Computed values

* HfSnTe6Zr in P3m1, (11-20) in-plane biaxial strain of +1.6%: LDA calculated Eg 0.00 eV
* CO2 in Pbcn, at a pressure of 2 GPa: HSE06+D3 calculated Eg 8.48 eV
* AsNiZn in P4/nmm: HSE06 calculated Eg 0.00 eV
* AgZn5 in Cmmm, (001) in-plane biaxial strain of +2.4%, no out-of-plane cell relaxation: N12 calculated Eg 0.00 eV
* BaCu2O2 in I41/amd, uniaxial strain ∥ [001]: +2%: HSE06 calculated Eg 2.89 eV
* Hf5Zn3 in P4/mmm: N12 calculated Eg 0.00 eV
* CrTa2 in I4/mmm, uniaxial strain ∥ [110]: -0.5%: r2SCAN calculated Eg 0.00 eV
* CuMnS4Zr in Imma: PBEsol calculated Eg 0.00 eV
* C11H12FIN4O3 in P1: HSE06+D3 calculated Eg 3.98 eV
* InTe4Zr2 in P2/m: WC calculated Eg 0.00 eV
* β-BeO, (100) in-plane biaxial strain of +3%: HSE06 calculated Eg 8.72 eV; vs measured: unstrained BeO (P63mc): band gap = 10.6 eV
* AsB6NP4 in P3m1, at a pressure of 10 GPa: PBEsol calculated Eg 0.25 eV
* ordered Cd0.5Zn0.5Se0.5Te0.5 in Cc: LDA calculated Eg 0.60 eV
* AsGa6P2Sb3 in P3m1: AM05 calculated Eg 0.00 eV
* Cl6K2Pu in C2/m: LDA+U+SOC calculated Eg 1.90 eV
* Ag2O3 in Fdd2, (100) in-plane biaxial strain of +1%: r2SCAN calculated Eg 0.66 eV